Calculated properties

## α-cristobalite SiO2(101) slab with a surface concentration of 4.9 F atoms per nm², ligand transfer F* + CF3COOH → CF3COO* + HF, which hands CF3COO to a top Si atom (originally bonded to 3 O and 1 F), 1.63 nm² supercell
transition-state theory on HSE06-D3(BJ)//r2SCAN+rVV10 results
remark: r2SCAN+rVV10 missed its lab check on barriers
base-10 logarithm of the forward rate per unoccupied site in s⁻¹, from the gas at 1 Torr, 150 °C: -9.5
base-10 logarithm of the forward rate per unoccupied site in s⁻¹, from the gas at 1 Torr, 250 °C: -7.7
base-10 logarithm of the forward rate per unoccupied site in s⁻¹, from the gas at 1 Torr, 350 °C: -6.5
log10 k (k in s⁻¹) at 150 °C, starting from the adsorbed state: -2.1
log10 k (k in s⁻¹) at 250 °C, starting from the adsorbed state: 0.5
log10 k (k in s⁻¹) at 350 °C, starting from the adsorbed state: 2.3

## Cl-covered Ge(001)-2×1, reaction PH3(g) + Cl* → PH2* + HCl(g) (exchange with a surface group; the two bonds swap partners) at a surface Ge atom, 2.56 nm² supercell
transition-state theory on ωB97M-V//r2SCAN+rVV10 results
remark: not checked against measurements
log10 of the rate in s⁻¹ per unoccupied site for gas-phase reactant at 1 Torr crossing the barrier at 300 °C: -2.2
log10 of the rate in s⁻¹ per unoccupied site for gas-phase reactant at 1 Torr crossing the barrier at 400 °C: -1.5
log10 of the rate in s⁻¹ per unoccupied site for gas-phase reactant at 1 Torr crossing the barrier at 500 °C: -1.0